formula & space group & system & experiment & theory & calculated bandgap energy [eV] \\
\hline
Bi$_{2}$Sb$_{4}$SeTe$_{8}$ & #156 & +6.75% shear strain between [1-100] and [11-20] & - & PBE0 & 0.82 \\
In$_{2}$O$_{3}$ & #36 & +1.5% biaxial strain in the (001) plane & unstrained In2O3 (Ia-3): band gap 2.7 eV (300 K, indirect) & TASK & 2.65 \\